Simulation summary

substitutional C on an O site near the amorphous SiO₂/amorphous InGaZnO₄ interface, at a depth of 2.2 Å in amorphous InGaZnO₄ from interface 2; DFT-r2SCAN (remark: one site in one model; one charge is only metastable; includes a wider rearrangement of the stack; an unsure charge correction; the same calculation in HSE06 missed its lab check); ε(+4/+3) − E_VBM, a-InGaZnO₄ 2.96 eV
a Ga vacancy with added 3 H near the interface of amorphous Al2O3 on amorphous InGaZnO4, 2.2 Å into the amorphous InGaZnO4 from interface 1; DFT-HSE06 (remark: one site in one model; includes a wider rearrangement of the stack; this method missed its lab check); ε(+3/+2) − E_VBM, a-InGaZnO₄ 1.00 eV
Ga-site Al with added F close to the a-HfO₂/a-InGaZnO₄ interface, at a depth of 1.0 Å in amorphous InGaZnO₄ from interface 1; HISS (remark: one site in one model; a metastable level in HSE06; the glass itself may hold the carrier; the passivant doesn't stay bonded at the defect; includes a wider rearrangement of the stack; involves a charge at which the stack's own anions bond to each other; the same calculation in HSE06 missed its lab check); ε(+1/0) − E_VBM, a-InGaZnO₄ 2.97 eV